- purple plague (AuAl2) (Fm-3m), Ni substituting for Al, 1 in 16: DFT-HSE06 near-Fermi-level density of states (DOS, window half-width ≈ 0.4 eV) 0.315 states/eV per atom
- Mn3FePt2Ni6 (Pmm2, no. 25): DFT-r2SCAN near-Fermi-level density of states (DOS, window half-width ≈ 0.4 eV) 0.533 states/eV per atom, spin polarization P close to the Fermi level -30.69 %, highest spin moment of any atom 3.847 Bohr magnetons
- Fe3Sn (P63/mmc, no. 194): DFT (LDA) near-Fermi-level density of states (DOS, window half-width ≈ 0.4 eV) 0.966 states/eV per atom, spin polarization P close to the Fermi level -33.74 %, highest spin moment of any atom 2.062 Bohr magnetons; vs measured: ordered moment 2.27 μB (D0_19, for Fe, 77 K)
- Mg2B (P-3m1, no. 164), gallium on the boron site (Ga_B), 1 in every 18 substituted: v2-sregTM near-Fermi-level density of states (DOS, window half-width ≈ 0.4 eV) 0.314 states/eV per atom
- Sr2Au3Ag (Cm), neutral Ag vacancy, 24-atom cell: DFT-r2SCAN near-Fermi-level density of states (DOS, window half-width ≈ 0.4 eV) 0.307 states/eV per atom
- Hf2Ta2TeSe (Imma, no. 74): r2SCAN+D3(BJ) near-Fermi-level density of states (DOS, window half-width ≈ 0.4 eV) 0.553 states/eV per atom, mixing energy relative to HfTaSe and HfTaTe in the P4/nmm structure 3.821 meV/atom
- Ta3MoC2 (P3m1, no. 156), neutral tantalum monovacancy (V_Ta) (site 2 of 3), supercell size: 24 atoms: DFT-PBEsol near-Fermi-level density of states (DOS, window half-width ≈ 0.4 eV) 0.463 states/eV per atom
- NbMoCr4 (F-43m, no. 216), neutral molybdenum on the chromium site (Mo_Cr), supercell size: 24 atoms: DFT-PBEsol near-Fermi-level density of states (DOS, window half-width ≈ 0.4 eV) 1.259 states/eV per atom
- cubic PdSe2, cobalt on the palladium site (Co_Pd), dopant: Co, 12.5%: DFT (LDA) near-Fermi-level density of states (DOS, window half-width ≈ 0.4 eV) 0.590 states/eV per atom
- TiTaCu2Ge4 (P4mm), neutral Ta vacancy, 32-atom cell: DFT (LDA) near-Fermi-level density of states (DOS, window half-width ≈ 0.4 eV) 0.382 states/eV per atom
- Mn3IrRhSe8 (Cm, no. 8): DFT-PBEsol (remark: not the ground state) near-Fermi-level density of states (DOS, window half-width ≈ 0.4 eV) 0.459 states/eV per atom, spin polarization P close to the Fermi level -8.37 %, highest spin moment of any atom 4.157 Bohr magnetons, mixing energy relative to Mn3Rh2Se8 and Mn3Ir2Se8 in the C2/m structure -0.168 meV/atom
- ordered Mg3In0.5Al0.5 (P4/mmm, no. 123), manganese on the magnesium site (Mn_Mg) (next to 4 In and 8 Mg), 1 in every 24 substituted: DFT-HSE06 near-Fermi-level density of states (DOS, window half-width ≈ 0.4 eV) 0.371 states/eV per atom, spin polarization P close to the Fermi level -3.05 %, highest spin moment of any atom 4.577 Bohr magnetons